compound & system & theory & remark & ligand-uptake reaction energy [eV] \\
\hline
fluorinated α-Al2O3 (0001) surface with an F coverage of 10.2 nm⁻² & reaction Al* + F* + CH3COOH(g) → Al(CH3COO)* + HF(g) at a top Al atom (originally bonded to 3 F and 3 O), rebuilt surface structure, A_cell = 1.37 nm² & r2SCAN+rVV10 & not checked against measurements; the surface has many rebuilt forms, and lower ones may exist & -1.36 \\
fluorine-terminated bixbyite-type Y2O3(111) with a F surface density of 3.1 nm⁻² & reaction YH* + F* + SiH4(g) → YH2* + SiH3F(g) at a top Y atom (originally bonded to 3 O and 3 F), cell area 1.94 nm² & RPBE//r2SCAN+rVV10 & not checked against measurements & 1.21 \\
HfF4(100) with a single HfF4 unit added & reaction HfI3* + F* + HI(g) → HfI4* + HF(g) at the added Hf atom (originally bonded to 6 F), cell area 1.52 nm² & r2SCAN+rVV10 & not checked against measurements & 0.81 \\
fluorinated m-ZrO2(-111) with 18.0 F/nm² & reaction Zr* + PMe3(g) → Zr(PMe3)* at a top Zr atom (originally bonded to 6 F; already out on the surface, 6.4 Å from its lattice site), rebuilt surface structure, A_cell = 1.33 nm² & ωB97M-V//r2SCAN+rVV10 & not checked against measurements; a state may be metastable; the surface has many rebuilt forms, and lower ones may exist; the surface is metastable, as it has a lower form & -1.66 \\
(10-14) MnCl2 & reaction Mn* + en(g) → Mn(en)* (en = ethylenediamine) at a top Mn atom (originally bonded to 5 Cl), cell area 1.58 nm² & rev-vdW-DF2//r2SCAN+rVV10 & not checked against measurements & -1.61 \\
YF3(010) with a single YF3 unit added & reaction Y(CH3)* + F* + CH4(g) → Y(CH3)2* + HF(g) at the added Y atom (originally bonded to 6 F), cell area 1.66 nm² & RPBE//r2SCAN+rVV10 & not checked against measurements & 3.18 \\
(110) MgF2 & reaction MgI* + F* + HI(g) → MgI2* + HF(g) at a top Mg atom (originally bonded to 5 F), cell area 1.58 nm² & r2SCAN+rVV10 & not checked against measurements; a state may be metastable & 1.27 \\
(10-14) MgCl2 & reaction Mg* + Cl* + Htfac(g) → Mg(tfac)* + HCl(g) (tfac = trifluoroacetylacetonate) at a top Mg atom (originally bonded to 5 Cl), cell area 1.56 nm² & rev-vdW-DF2//r2SCAN+rVV10 & not checked against measurements & -0.06 \\
FeF3(01-12) at its fivefold site & reaction FeCl* + F* + HCl(g) → FeCl2* + HF(g) at a top Fe atom (originally bonded to 5 F), cell area 1.33 nm² & rev-vdW-DF2//r2SCAN+rVV10 & not checked against measurements; a state may be metastable & 0.19 \\
AlF3/α-AlF3(01-12) with one AlF3 unit added & reaction Al* + F* + NH3(g) → Al(NH2)* + HF(g) at the added Al atom (originally bonded to 5 F), cell area 1.92 nm² & rev-vdW-DF2//r2SCAN+rVV10 & not checked against measurements & 0.29 \\
clean CaO(100) & reaction CaCl2* + pyridine(g) → CaCl2(py)* (py = pyridine) at a top Ca atom (originally bonded to 5 O), cell area 1.37 nm² & ωB97M-V//r2SCAN+rVV10 & not checked against measurements; a state may be metastable & -0.95 \\
α-PdCl2(110) & reaction Pd* + Cl* + H(Me2amd)(g) → Pd(Me2amd)* + HCl(g) (Me2amd = N,N'-dimethylacetamidinate) at a top Pd atom (originally bonded to 4 Cl), cell area 1.55 nm² & r2SCAN+rVV10 & not checked against measurements & 0.31 \\
(110) CuCl & reaction Cu(CH3CN)* + CH3CN(g) → Cu(CH3CN)2* at a top Cu atom (originally bonded to 3 Cl), cell area 1.60 nm² & rev-vdW-DF2//r2SCAN+rVV10 & not checked against measurements; the whole slab distorted, so it may not be the real surface & -0.85 \\
Co(0001) + adatom & reaction Co* + Hhfac(g) → Co(hfac)* + 0.5 H2(g) at the added Co atom (originally bonded to 3 Co), cell area 1.31 nm² & r2SCAN+rVV10 & not checked against measurements; a state may be metastable & -2.34 \\
amorphous HfOF2 (a-HfOF2) & reaction Hf(NMe2)2* + F* + HNMe2(g) → Hf(NMe2)3* + HF(g) at a top Hf atom (originally bonded to 6 F), cell area 1.39 nm² & HSE06-D3(BJ)//r2SCAN+rVV10 & not checked against measurements; one site of one small amorphous model & 1.11 \\
(100) HfF4 & reaction Hf(SCH3)3* + F* + CH3SH(g) → Hf(SCH3)4* + HF(g) at a top Hf atom (originally bonded to 6 F), cell area 1.52 nm² & rev-vdW-DF2//r2SCAN+rVV10 & not checked against measurements; a state may be metastable & 1.06 \\
GaF3(01-12) with one added GaF3 unit & reaction Ga* + F* + HI(g) → GaI* + HF(g) at the added Ga atom (originally bonded to 6 F), 2.01 nm² cell & rev-vdW-DF2//r2SCAN+rVV10 & not checked against measurements & -0.55 \\
β-ZrF4(100) with one added ZrF4 unit & reaction Zr(CH3CN)* + CH3CN(g) → Zr(CH3CN)2* at the added Zr atom (originally bonded to 6 F), cell area 1.54 nm² & HSE06-D3(BJ)//r2SCAN+rVV10 & not checked against measurements & -1.12 \\
(111) CdF2 & reaction Cd* + F* + Hacac(g) → Cd(acac)* + HF(g) at a top Cd atom (originally bonded to 7 F), cell area 1.50 nm² & RPBE//r2SCAN+rVV10 & not checked against measurements & 1.20 \\
(0001) surface of GaN with an Cl : top-Ga ratio of 3 : 4 & reaction Ga(Me2amd)* + Cl* + H(Me2amd)(g) → Ga(Me2amd)2* + HCl(g) (Me2amd = N,N'-dimethylacetamidinate) at a top Ga atom (originally bonded to 3 N and 2 Cl), cell area 1.05 nm² & RPBE//r2SCAN+rVV10 & not checked against measurements; a state may be metastable; the polar slab has an unscreened field & 2.27 \\
clean CoO(100) & reaction Co(Me2amd)* + H(Me2amd)(g) → Co(Me2amd)2* + H* (on O) (Me2amd = N,N'-dimethylacetamidinate) at a top Co atom (originally bonded to 5 O), cell area 1.42 nm² & r2SCAN+rVV10 & not checked against measurements; a state may be metastable; crowded by its periodic images; includes a rearrangement of the surface & -1.55 \\
LaCl3(10-10) & reaction La* + DME(g) → La(DME)* (DME = 1,2-dimethoxyethane) at a top La atom (originally bonded to 8 Cl), 1.96 nm² cell & rev-vdW-DF2//r2SCAN+rVV10 & not checked against measurements & -1.17 \\
(100) AgCl & reaction Ag(CO)* + CO(g) → Ag(CO)2* at a top Ag atom (originally bonded to 4 Cl), cell area 1.81 nm² & RPBE//r2SCAN+rVV10 & not checked against measurements; a state may be metastable; the whole slab distorted, so it may not be the real surface & -0.03 \\
(001) SnF4 & reaction SnBr* + F* + HBr(g) → SnBr2* + HF(g) at a top Sn atom (originally bonded to 6 F), cell area 1.65 nm² & rev-vdW-DF2//r2SCAN+rVV10 & not checked against measurements; a state may be metastable & 0.48 \\